First-principles data

## C1 F1 La1 Y1 [P3m1], (3,3) superlattice
PBEsol results
cell volume per atom: 17 Å³ per atom

## As2 Ni4 P1 Sb1 [Pmm2], (2,2) superlattice
PBE results
remark: doubtful: it includes the strain energy of another functional's geometry
ΔEf: -0.3 eV atom⁻¹

## S2 Se1 Sn4 Te1 [Pm]
PBEsol results
a: 4.527 angstrom
cell parameter along the b axis: 4.115 angstrom
unit-cell edge length c: 11.37 angstrom
ρ: 5.844 g/cm^3
average distance from each atom to its closest neighbor: 2.685 angstrom
angle between the a and c axes of the conventional cell: 90.53 °

## S1 Se1 Sr1 [Cmmm], (1,1) superlattice
PBEsol results
cell volume per atom: 27 Å³ per atom